Computed values

Task: estimate the SevenNet-0 (machine-learned potential) result for Rb2AgCl (Cmcm).
Answer: bulk elastic modulus 10 GPa

Task: estimate the DFT-HSE06 result for GaB$_2$NSb$_2$ (P3m1).
Answer: bulk elastic modulus 111 GPa